DFT results

cubic ScNiPdAl in F-43m, No. 216 | DFT-r2SCAN | unscreened plasma energy of free electrons 5.62 eV | lowest plasmon 5.58 eV | plasmonic quality −ε1/ε2 at 633 nm 0.33 | sunlight absorbed by an opaque piece 39 % | daylight through a 10 nm film 44 % | mean interband ε2 from 800 to 2500 nm 26
trigonal Y2MnFeCl2 in P3m1, No. 156 | r2SCAN+rVV10 | unscreened plasma energy of free electrons 1.83 eV | least unscreened plasma energy over polarisations 0.03 eV | lowest plasmon 4.18 eV | interband onset 0.32 eV | width of clear window above plasmon 0.00 eV | sunlight absorbed by an opaque piece 64 %
tetragonal Sc2CoPtC in P4/mmm, No. 123 | DFT-r2SCAN | unscreened plasma energy of free electrons 4.45 eV | least unscreened plasma energy over polarisations 3.34 eV | lowest plasmon 10.88 eV | plasmonic quality −ε1/ε2 at 633 nm 0.07 | sunlight absorbed by an opaque piece 45 % | daylight through a 10 nm film 29 %
tetragonal ZnGa2Sn2 in P4/mbm, No. 127 | DFT-r2SCAN | unscreened plasma energy of free electrons 7.03 eV | least unscreened plasma energy over polarisations 6.76 eV | lowest plasmon 13.28 eV | plasmonic quality −ε1/ε2 at 633 nm 2.2 | sunlight absorbed by an opaque piece 13 % | daylight through a 10 nm film 17 %